Simulation summary

When Lu5Zr2TiN8 (C2/m, no. 12) (wavelength: 555, thickness: 200) is calculated with PBEsol, for the best-conducting or the mean polarisation, the Epl of the lowest plasmon mode (best-conducting or average polarization) is 1.80 eV.
When Mg2TiTaWN5 (P63mc) is calculated with r2SCAN, for the best-conducting or the mean polarisation (remark: above a zero of ε1 at 1.44 eV that is too damped to count), the Epl of the lowest plasmon mode (best-conducting or average polarization) is 22.62 eV.
We ran r2SCAN, for the best-conducting or the mean polarisation on TiTa5C6 (C2/m) (remark: above a zero of ε1 at 2.38 eV that is too damped to count) and found that its Epl of the lowest plasmon mode (best-conducting or average polarization) is 23.97 eV.
We ran r2SCAN+rVV10, for the best-conducting or the mean polarisation on MgAl2 (P4/nmm, no. 129) and found that its Epl of the lowest plasmon mode (best-conducting or average polarization) is 14.20 eV.
When Ag3Br (I4/mmm) is calculated with r2SCAN, for the best-conducting or the mean polarisation, the Epl of the lowest plasmon mode (best-conducting or average polarization) is 1.76 eV.
When LiMg4HgSi (P4/mmm, no. 123) (wavelength: 200, thickness: 10) is calculated with r2SCAN, for the best-conducting or the mean polarisation (remark: above a zero of ε1 at 1.32 eV that is too damped to count), the Epl of the lowest plasmon mode (best-conducting or average polarization) is 11.64 eV.
We ran r2SCAN, for the best-conducting or the mean polarisation on In3S4 (Fd-3m, no. 227) and found that its Epl of the lowest plasmon mode (best-conducting or average polarization) is 1.42 eV.
We ran r2SCAN, for the best-conducting or the mean polarisation on RhCuAl2 (Fm-3m, no. 225) (remark: above a zero of ε1 at 2.13 eV that is too damped to count) and found that its Epl of the lowest plasmon mode (best-conducting or average polarization) is 19.47 eV.
When Cs6AuCd (Amm2) is calculated with r2SCAN, for the best-conducting or the mean polarisation, the Epl of the lowest plasmon mode (best-conducting or average polarization) is 3.96 eV.
When Ti2GaO (P6_3/mmc, no. 194) is calculated with r2SCAN, for the best-conducting or the mean polarisation (remark: above a zero of ε1 at 0.46 eV that is too damped to count), the Epl of the lowest plasmon mode (best-conducting or average polarization) is 15.24 eV.
When MgTiTaN3 (C2/m, no. 12) is calculated with r2SCAN, for the best-conducting or the mean polarisation (remark: above a zero of ε1 at 2.48 eV that is too damped to count), the Epl of the lowest plasmon mode (best-conducting or average polarization) is 15.63 eV.
We ran r2SCAN+rVV10, for the best-conducting or the mean polarisation on Ge3Te2Cl6 (P-3, no. 147) (wavelength: 555, thickness: 200) and found that its Epl of the lowest plasmon mode (best-conducting or average polarization) is 1.20 eV.
We ran PBEsol, for the best-conducting or the mean polarisation on CsCl-type PdIn (wavelength: 633, thickness: 10) (remark: above a zero of ε1 at 3.54 eV that is too damped to count) and found that its Epl of the lowest plasmon mode (best-conducting or average polarization) is 11.20 eV.
We ran r2SCAN+rVV10, for the best-conducting or the mean polarisation on NaSn2As2 (R-3m, no. 166) (wavelength: 633, thickness: 10) and found that its Epl of the lowest plasmon mode (best-conducting or average polarization) is 0.64 eV and its photon energy at which the imaginary part of the interband dielectric function reaches 1 (highest-conductivity polarization or polarization average) is 0.82 eV.
When Cu3MgS8 (R-3, no. 148) is calculated with r2SCAN, for the best-conducting or the mean polarisation, the Epl of the lowest plasmon mode (best-conducting or average polarization) is 1.68 eV.
When HgSiN (P-3m1, no. 164) (wavelength: 633, thickness: 10) is calculated with r2SCAN+rVV10, for the best-conducting or the mean polarisation, the Epl of the lowest plasmon mode (best-conducting or average polarization) is 4.29 eV.
When La4BiPdSe3 (R3m, no. 160) is calculated with r2SCAN+rVV10, for the best-conducting or the mean polarisation (remark: above a zero of ε1 at 1.52 eV that is too damped to count), the Epl of the lowest plasmon mode (best-conducting or average polarization) is 11.63 eV.
We ran r2SCAN, for the best-conducting or the mean polarisation on Mg8Ti4C2O9N (P-3m1, no. 164) (remark: above a zero of ε1 at 1.48 eV that is too damped to count) and found that its Epl of the lowest plasmon mode (best-conducting or average polarization) is 18.58 eV.
When CaNd3Te4 (Pm-3m) is calculated with r2SCAN, for the best-conducting or the mean polarisation, the Epl of the lowest plasmon mode (best-conducting or average polarization) is 1.92 eV.
When BaCuSbH (P4/nmm, no. 129) is calculated with r2SCAN+rVV10, for the best-conducting or the mean polarisation, the Epl of the lowest plasmon mode (best-conducting or average polarization) is 1.35 eV.
We ran r2SCAN, for the best-conducting or the mean polarisation on Mg2Ga (Pnma, no. 62) and found that its Epl of the lowest plasmon mode (best-conducting or average polarization) is 12.74 eV.
When InSn5Sb6 (P3m1, no. 156) is calculated with r2SCAN+rVV10, for the best-conducting or the mean polarisation (remark: above a zero of ε1 at 0.59 eV that is too damped to count), the Epl of the lowest plasmon mode (best-conducting or average polarization) is 14.39 eV.
When Sr3FeVReO9 (P3m1, no. 156) is calculated with r2SCAN, for the best-conducting or the mean polarisation (remark: above a zero of ε1 at 0.35 eV that is too damped to count), the Epl of the lowest plasmon mode (best-conducting or average polarization) is 1.81 eV.
We ran r2SCAN, for the best-conducting or the mean polarisation on Ti2Nb2W3Si4N13 (P3m1) (remark: above a zero of ε1 at 2.01 eV that is too damped to count) and found that its Epl of the lowest plasmon mode (best-conducting or average polarization) is 16.68 eV.